Compound  Symmetry  Theory  Result
SrRu2Ga2C  P4/mmm  r²SCAN  mean Bader basin volume (Sr) 17.3 Å³; mean Bader basin volume (Ru) 17.0 Å³; mean Bader basin volume (Ga) 17.6 Å³; mean Bader basin volume (C) 10.3 Å³
Zr3SnB  Cmcm  r²SCAN  mean Bader basin volume (Zr) 16.7 Å³; mean Bader basin volume (Sn) 31.5 Å³; mean Bader basin volume (B) 17.7 Å³
Rh2Pt3Cu  P4/mmm  r²SCAN  mean Bader basin volume (Rh) 13.4 Å³; mean Bader basin volume (Pt) 16.1 Å³; mean Bader basin volume (Cu) 10.2 Å³
C22H27CoO6Ti  P1  r2SCAN+rVV10  mean Bader basin volume (Ti) 8.3 Å³; mean Bader basin volume (Co) 13.5 Å³; mean Bader basin volume (H) 6.5 Å³; mean Bader basin volume (C) 10.2 Å³; mean Bader basin volume (O) 17.1 Å³
CaAu(SeO3)2  C2/c  r²SCAN  mean Bader basin volume (Ca) 12.3 Å³; mean Bader basin volume (Au) 21.4 Å³; mean Bader basin volume (Se) 14.7 Å³; mean Bader basin volume (O) 15.1 Å³
CoSc2O4  Fd-3m  r2SCAN+U  mean Bader basin volume (Co) 11.9 Å³; mean Bader basin volume (Sc) 8.2 Å³; mean Bader basin volume (O) 13.8 Å³
MgAu14Sn  Amm2  r²SCAN  mean Bader basin volume (Mg) 5.6 Å³; mean Bader basin volume (Au) 18.7 Å³; mean Bader basin volume (Sn) 18.1 Å³
Ba2ScIrO6  Fm-3m  r²SCAN  mean Bader basin volume (Ba) 21.1 Å³; mean Bader basin volume (Sc) 8.2 Å³; mean Bader basin volume (Ir) 11.0 Å³; mean Bader basin volume (O) 12.3 Å³
Na4P2Se6  Cmce  r2SCAN+rVV10  mean Bader basin volume (Na) 10.4 Å³; mean Bader basin volume (P) 14.7 Å³; mean Bader basin volume (Se) 39.3 Å³
CaGa2Te4  I422  r2SCAN+rVV10  mean Bader basin volume (Ca) 16.1 Å³; mean Bader basin volume (Ga) 16.2 Å³; mean Bader basin volume (Te) 41.5 Å³
Ni8Ir2Ge  C2/m  r²SCAN  mean Bader basin volume (Ni) 10.3 Å³; mean Bader basin volume (Ir) 15.5 Å³; mean Bader basin volume (Ge) 12.7 Å³
MgPt7Bi2P2  I4/mmm  r²SCAN  mean Bader basin volume (Mg) 5.1 Å³; mean Bader basin volume (Pt) 20.6 Å³; mean Bader basin volume (Bi) 23.7 Å³; mean Bader basin volume (P) 14.8 Å³
Li3Y3ZrO8  C222  r²SCAN  mean Bader basin volume (Li) 3.6 Å³; mean Bader basin volume (Y) 12.4 Å³; mean Bader basin volume (Zr) 10.4 Å³; mean Bader basin volume (O) 17.5 Å³
Tl2CaPtO6  P2_1/c  r²SCAN  mean Bader basin volume (Tl) 16.7 Å³; mean Bader basin volume (Ca) 11.3 Å³; mean Bader basin volume (Pt) 11.9 Å³; mean Bader basin volume (O) 12.2 Å³
CaPaBr6  C2/m  r2SCAN+rVV10  mean Bader basin volume (Ca) 13.8 Å³; mean Bader basin volume (Pa) 20.7 Å³; mean Bader basin volume (Br) 40.0 Å³
La2AuZn7  P-4m2  r²SCAN  mean Bader basin volume (La) 23.0 Å³; mean Bader basin volume (Au) 25.1 Å³; mean Bader basin volume (Zn) 17.9 Å³